Simulation summary

C7HN [Pnma]; r²SCAN; bulk elastic modulus 55 GPa
MgHgZn2Te4 [I-4, no. 82]; r²SCAN+rVV10; bulk elastic modulus 46 GPa
Ti3Mn2CuO [Fd-3m, no. 227]; r²SCAN; bulk elastic modulus 136 GPa
RbNaMn2P2 [P4/nmm, no. 129]; r²SCAN+rVV10; bulk elastic modulus 33 GPa